Computed values

* missing oxygen atom in amorphous In-Ga-Sn oxide with In, Ga and Sn in the atomic ratio 4:1:1, Fermi level at the conduction band minimum, against ½O2: HSE06 (relaxed in HSE06) (remark: a learned potential made the glass; not checked against measurements) standard deviation of the defect formation energy across sites (q = +2) 0.75 eV